crystal & system & method & remark & isotropic part of the C$\bar{1}$3 hyperfine tensor on the atom with the most spin, charge state -1 [MHz] \\
\hline
C substituting for Si close to the interface of SiO$_2$ with the polar 4H-SiC surfaces & 2.3 Å into amorphous SiO$_2$ from interface 2 (C face, (000$\bar{1}$), of 4H-SiC), site bonded to 4 O & HSE06 & one site in one model; involves a charge that breaks a bond of the interface's own; this method missed its lab check & 103.8 \\